Computed values

At the r2SCAN+rVV10 level, an O atom (bonded to 3 Ru of the surface; one of 2 alike) of reacted RuO4 (split into O2Ru (on Ru) and 2 × O (on Ru)) on bare Ru(0001) surface (at a coverage of 0.99/nm²) (remark: other products may be lower) shows a minimum adsorbate–substrate bond length d(O–Ru) of 1.96 Å, a longest adsorbate–surface O–Ru bond of 2.02 Å and a height h above the top non-H atom of the adsorbate-free slab of 1.2 Å.